Computed values

crystal & system & method & remark & result \\
\hline
hydroxylated monoclinic ZrO2(-111) with 4.5 bridging OH/nm² & reaction O-H* + (O)2Zr(NMe2)2* → (O)3Zr(NMe2)* + HNMe2 (later ligand exchange; following O-H* + Zr(NMe2)4 → O-Zr(NMe2)3* + HNMe2 and then O-H* + O-Zr(NMe2)3* → (O)2Zr(NMe2)2* + HNMe2; the grafted Zr is bonded to four O of the surface), slab model with a 1.33 nm² lateral cell & r²SCAN+rVV10 & may be largely strain & product-state bond length of the newly formed Zr–O bond 2.01 angstrom \\
single-silanol-terminated (101) surface of α-cristobalite SiO2 with a hydroxyl density of 4.9 nm⁻² & etch step (*O)2ZrF2 + H2O(g) → (*O)ZrF2(OH)···*OH (H2O adding across the Zr-O back bond; once the site has reacted with 1 HF; Zr in place of the reacting Si atom; the site also has a dative bond to *OH), simulation box with 1.63 nm² in-plane area & r²SCAN+rVV10 & - & r(Zr–O) (newly formed bond, product) 2.00 angstrom; r(O–H) (newly formed bond, product) 1.00 angstrom \\
OH-terminated amorphous HfO2 (6.7 OH nm⁻²) & reaction O-H* + ZrCl4 → O-ZrCl3* + HCl, 1.19 nm² of surface per supercell & r²SCAN+rVV10 & includes a surface proton's move; one patch of a glass that a learned potential made & bond distance of the new Zr-O bond in the final state 2.16 angstrom \\